Simulation summary

When the gallium aluminum antimonide GaAlSb₂ in I-42d is calculated with r2SCAN+rVV10 and r2SCAN, the C11 is 88.3 GPa, the C12 is 40.9 GPa, the C13 is 41.6 GPa, the C33 is 87.2 GPa, the C44 is 42.6 GPa and the C66 is 42.2 GPa.

We ran DFT-r2SCAN on Dy₄FNa₅O₁₆Si₄ in I-4 and found that its C11 is 187 GPa, its C12 is 87.2 GPa, its C13 is 76.6 GPa, its C33 is 223 GPa, its C44 is 56.5 GPa and its C66 is 50.3 GPa.

When the zirconium vanadium selenide ZrV₂Se₄ in Cm is calculated with r2SCAN and PBEsol+U, the C46 is 8.4 GPa.

When Ga₂S₂Se in I4₁md is calculated with r2SCAN+rVV10 and r2SCAN, the C11 is 79.4 GPa, the C12 is 14.6 GPa, the C13 is 14.7 GPa, the C33 is 56.1 GPa, the C44 is 25.1 GPa and the C66 is 12.8 GPa.